formula, case, theory, remark, solute segregation energy from its most stable site in bulk Rh to the most favourable segregation site (negative for exothermic segregation) [eV]
Ru at the symmetric Σ9 (114)[11̄0] tilt GB in Rh (fcc), boundary loaded with 0.82 solute atoms per nm², DFT (PBEsol), the same calculation in r2SCAN missed its lab check, -0.06